First-principles data

Q: What does r2SCAN give for InVO4 (I41/a)?
A: The theoretical band gap is 2.02 eV.

Q: What does r2SCAN give for AgCuCaSr$_3$Sb$_2$ (Pm, #6) (2/2 SL)?
A: The cell volume per atom is 29.6 A^3/atom.

Task: estimate the PBEsol result for AlPt$_3$ (Pm$\bar{3}$m, #221).
Answer: theoretical band gap 0.00 eV

Q: What does r2SCAN give for Ta$_4$Zr$_2$TiHfGe$_4$ (P4mm, #99) (1/1 SL)?
A: The volumetric mass density is 10.84 g/cm3, the mean NN distance is 2.745 Å, the unit cell dimension a is 3.854 Å, the cell parameter along the c axis is 14.68 Å, the average nearest-neighbor distance around Hf (CN = 5) is 2.792 Å and the average nearest-neighbor distance around Ti (CN = 5) is 2.768 Å.